Simulation summary

Ge incorporated on the Si sublattice paired with a vacant O site (Ge_{Si}–Va_{O}) in alpha-quartz silicon(IV) oxide (charge -1, spin 1/2, about C1 symmetry, nucleus: O with 1 Si at 1.57 Å and 1 Ge at 1.87 Å, 1.87 Å from the atom with the most spin) was studied in hybrid DFT (HSE06) (remark: a lower, rearranged state exists), where its net p spin on the atom (in its PAW sphere) equals 0.065 electrons. An interstitial N atom (N_{i}) in α-aluminum(III) oxide (charge 0, spin 1/2, about C1 symmetry, nucleus: N with 1 O at 1.31 Å and 3 Al at 1.87 to 2.04 Å, part of the defect and with the most spin) was studied in hybrid DFT (HSE06), where its net p spin on the atom (in its PAW sphere) equals 0.330 electrons.